Simulation summary

Formula & Space group & System & Functional & Remark & Result \\
\hline
Si$_{2}$GeC & P6$_{3}$mc & (0001)-plane biaxial strain: +3% & PBE & - & density of states at the Fermi level 0.166 states/eV per atom; energy relative to the unstrained cell 16.00 meV/atom; mean in-plane stress, positive in tension 5.679 GPa \\
ReMoO$_{5}$ & Cc & at a pressure of 8 GPa & PBE & doubtful: the average over energy may be far from the value at the Fermi level itself, and can even change the other way & density of states within about 0.4 eV of the Fermi level 0.379 states/eV per atom \\